First-principles data

We ran LDA on In$_3$BiTe$_2$ (indium bismuth telluride) in I4/mmm, tetragonal and found that its near-Fermi-level density of states (DOS, window half-width ≈ 0.2 eV) is 0.405 states/eV per atom. When GdSc$_2$ZnN (gadolinium scandium zinc nitride) in P4/mmm, tetragonal (at 7.5 gigapascals) is calculated with PBEsol+SOC, the near-Fermi-level density of states (DOS, window half-width ≈ 0.2 eV) is 0.747 states/eV per atom, the highest spin moment of any atom is 6.818 μB and the largest absolute orbital contribution to an atom's magnetic moment is 0.013 μB. We ran r2SCAN on Sc$_4$BiS$_3$ (scandium bismuth sulfide) in Pmmm, orthorhombic and found that its near-Fermi-level density of states (DOS, window half-width ≈ 0.2 eV) is 0.502 states/eV per atom. When ordered Zn$_4$Al$_{0.5}$Ga$_{0.5}$ in C2/m, monoclinic is calculated with LDA, the near-Fermi-level density of states (DOS, window half-width ≈ 0.2 eV) is 0.291 states/eV per atom. When the Mg-Zr-Cu compound MgZrCu in P4/nmm, tetragonal is calculated with TPSS, the near-Fermi-level density of states (DOS, window half-width ≈ 0.2 eV) is 0.456 states/eV per atom. We ran MS-PBEl on Zn$_2$MnSrBaAs$_2$O$_2$ in I4mm, tetragonal and found that its near-Fermi-level density of states (DOS, window half-width ≈ 0.2 eV) is 0.069 states/eV per atom, its spin polarization near the Fermi level is 27.72 % and its highest spin moment of any atom is 4.337 μB. When Lu$_2$Mo$_2$C$_3$ (lutetium molybdenum carbide) in C2/m, monoclinic ((001) plane strained biaxially by +1.5%, remaining dimensions unchanged) is calculated with WC, the near-Fermi-level density of states (DOS, window half-width ≈ 0.2 eV) is 0.329 states/eV per atom. When the Sc-Rh-In compound ScRhIn$_5$ in P4/mmm, tetragonal is calculated with LDA+U+SOC, the near-Fermi-level density of states (DOS, window half-width ≈ 0.2 eV) is 0.332 states/eV per atom. We ran PBEsol on the Ti-Mn compound Ti$_7$Mn$_2$ in C2/m, monoclinic and found that its near-Fermi-level density of states (DOS, window half-width ≈ 0.2 eV) is 1.061 states/eV per atom. We ran MS1 on the Ag-Co compound AgCo$_4$ in I4/m, tetragonal and found that its near-Fermi-level density of states (DOS, window half-width ≈ 0.2 eV) is 0.708 states/eV per atom, its spin polarization near the Fermi level is -59.47 % and its highest spin moment of any atom is 1.830 μB. We ran r2SCAN+D3(BJ)+SOC on the La-Ir-Cu-Zn compound La$_2$Ir$_3$CuZn$_4$ in P$\bar{4}$m2, tetragonal (in the unit cell of La$_2$Ir$_3$CuAl$_4$) and found that its near-Fermi-level density of states (DOS, window half-width ≈ 0.2 eV) is 0.397 states/eV per atom. We ran r2SCAN on Y$_3$C$_2$ (yttrium carbide) in R$\bar{3}$m, rhombohedral ((11$\bar{2}$0) plane strained biaxially by +1.6%, remaining dimensions unchanged) and found that its near-Fermi-level density of states (DOS, window half-width ≈ 0.2 eV) is 0.250 states/eV per atom. We ran WC on the Nb-Mo compound Nb$_3$Mo$_5$ in P4/mmm, tetragonal and found that its near-Fermi-level density of states (DOS, window half-width ≈ 0.2 eV) is 0.503 states/eV per atom. When Ti3Si in Pm-3n is calculated with PBEsol, the near-Fermi-level density of states (DOS, window half-width ≈ 0.2 eV) is 1.469 states/eV per atom and the elastic tensor component C$_{44}$ is 57.21 GPa. When SbSe in Imm2, orthorhombic ((010) plane strained biaxially by -4.5%, remaining dimensions unchanged) is calculated with LDA, the near-Fermi-level density of states (DOS, window half-width ≈ 0.2 eV) is 0.126 states/eV per atom. We ran SCAN+rVV10 on AgCuCl6 in R-3 (at 4.5 GPa) and found that its near-Fermi-level density of states (DOS, window half-width ≈ 0.2 eV) is 0.824 states/eV per atom.